amorphous SiO2 bearing 4.1 OH groups per square nanometer, surface O atom (bonded to Si, and to Al of the adsorbate; 0.7 Å below the adsorbate-free surface's top heavy atom; one of 2 alike) beside the adsorbed product of the step O-H* + (O)2AlMe* → (O)3Al* + CH4 (earlier: AlMe3 monomer binds at O-H and loses Me as CH4, then the grafted group loses Me as CH4 to another O-H), coverage 0.69 per nm²; PBEsol ΔSCF on r2SCAN+rVV10 geometries (remark: its lab check passed, but had no case like this; one small patch, and a learned potential made the glass; the surface is metastable, as it has a lower form; the product may have lower forms); BE(O 1s) relative to E_vac of the surface prior to adsorption (single-line experimental calibration) 537.95 eV; EB(O 1s) − EB(substrate O 1s) -0.21 eV